Computed values

crystal  symmetry  system  functional  remark  ΔE$_{sub}$ [eV]
HfW3Mo4N8  Pm  O substituting for N (site 2 of 8), 1 in 16  r2SCAN  -  -1.52
enargite-type copper selenophosphate  -  Pt on the Cu site ($\mathrm{Pt_{Cu}}$) (site 2 of 2), 1 in 12  r2SCAN  -  1.24
α-zinc phosphide  P4$_2$/nmc, tetragonal  Ru on the Zn site ($\mathrm{Ru_{Zn}}$) (site 3 of 3), 1 in 24  MACE-MPA-0 (machine-learned potential)  -  1.00
Lu-Mn-Al compound LuMn$_4$Al$_8$  C2/m, monoclinic  Pb on the Al site ($\mathrm{Pb_{Al}}$) (14-fold site), 1 in 16  PET-OMat-S (machine-learned potential)  -  1.81
ordered HgSn$_{0.5}$Si$_{0.5}$P$_2$  I-4, tetragonal  As on the P site ($\mathrm{As_{P}}$), 1 in 16  LDA  doubtful: it includes the strain energy of another functional's geometry  0.14
chalcopyrite zinc silicon arsenide  -  Sb on the Zn site ($\mathrm{Sb_{Zn}}$), 1 in 16  PET-MAD-S 1.6 (machine-learned potential)  -  3.07
Ca-Mg-Ga compound Ca$_3$Mg$_2$Ga  C2/m, monoclinic  Al on the Ga site ($\mathrm{Al_{Ga}}$), 1 in 6  LDA  doubtful: it includes the strain energy of another functional's geometry  0.52
Nb-V-Fe compound NbVFe$_2$  P4/mmm, tetragonal  Ti on the vanadium site ($\mathrm{Ti_{V}}$), 1 in 8  r²SCAN+rVV10  doubtful  -0.25
CrNiF6  R-3  O substituting for F, 1 in 24  r2SCAN  -  1.89
Sn$_2$HgSe$_3$ (tin mercury selenide)  C2/c, monoclinic  Te on the Se site ($\mathrm{Te_{Se}}$) (4-fold site), 1 in 12  r2SCAN  doubtful: it includes the strain energy of another functional's geometry  0.35
KHO  P21/c  Na substituting for K, 1 in 24  HSE06  doubtful: the cells may differ in a second way, such as a distortion that only some of them made, so their differences needn't come from the stated change  0.24
ordered In$_{0.875}$Al$_{0.125}$As$_{0.375}$Sb$_{0.625}$  P3m1, trigonal  B on the Al site ($\mathrm{B_{Al}}$), 1 in 4  r2SCAN  -  3.51